Calculated properties

Formula & Symmetry & System & Functional & Result \\
\hline
monoclinic ordered Sc₀.₆In₀.₄N & C2/m, monoclinic & (1 0 0) face, 9.2 Å film & DFT (PBEsol) & surface energy σ 2.45 J m⁻² \\
NbS₂ & - & neutral sulfur vacancy in a sheet, 36-atom cell & GFN1-xTB (tight binding) & near-Fermi-level density of states (DOS, window half-width ≈ 0.4 eV) 0.781 states/eV per atom \\